Calculated properties

adsorbed SiCl2 on alpha-cristobalite SiO2(101), 4.9 single SiOH/nm², 0.61 intact molecules per nm² by r²SCAN+rVV10 (remark: at best metastable, as a reacted form is lower in r2SCAN+rVV10) => distortion energy of the surface on adsorption 0.29 eV, molecular deformation energy on adsorption 0.09 eV, adsorbate-surface interaction energy relative to the deformed fragments -1.25 eV, change in nonlocal dispersion energy on adsorption -0.21 eV, ΔZPE of adsorption 0.03 eV, highest harmonic ν̃ of the adsorbate 447 cm^-1
SiH3Cl/Si(100)-(2×1)-Cl (one Cl bonded to each dimer atom), 0.85 intact molecules per nm² by r²SCAN+rVV10 => distortion energy of the surface on adsorption 0.00 eV, molecular deformation energy on adsorption 0.00 eV, adsorbate-surface interaction energy relative to the deformed fragments -0.20 eV, change in nonlocal dispersion energy on adsorption -0.13 eV, ΔZPE of adsorption 0.02 eV, highest harmonic ν̃ of the adsorbate 2261 cm^-1
GaEt3 adsorbed on hydroxylated monoclinic HfO2(-111), with 2.3 terminal OH, 2.3 bridging OH and 2.3 H2O per nm², coverage 0.76 per nm², intact by r²SCAN+rVV10 (remark: a bond of the surface opens) => distortion energy of the surface on adsorption 0.59 eV, molecular deformation energy on adsorption 0.36 eV, adsorbate-surface interaction energy relative to the deformed fragments -2.24 eV, change in nonlocal dispersion energy on adsorption -0.57 eV
CoCp(CO)2 adsorbed on hydroxylated α-Al2O3(0001), with 15.3 bridging OH per nm², 0.73 intact molecules per nm² by r²SCAN+rVV10 => distortion energy of the surface on adsorption 0.04 eV, molecular deformation energy on adsorption 0.01 eV, adsorbate-surface interaction energy relative to the deformed fragments -0.88 eV, change in nonlocal dispersion energy on adsorption -0.43 eV